First-principles data

HSE06 gives O$_{6}$ScY$_{3}$ (R3) a computed E$_{gap}$ of 6.2 eV.